DFT results

Ti3W2 (R-3m); HISS; lowest optical phonon at the zone centre (negative if imaginary) 112.2 cm⁻¹
Al3NP2 (P3m1), at 5 GPa; B3PW91; theoretical smallest direct gap 1.448 eV
orthorhombic MgZn4SeTe4 (Imm2, orthorhombic), -1.2% axial strain in the [001] direction; r²SCAN; static permittivity 9.8
orthorhombic MgFe2O3 (Immm, orthorhombic); HSE; largest spin moment on one atom 3.624 μB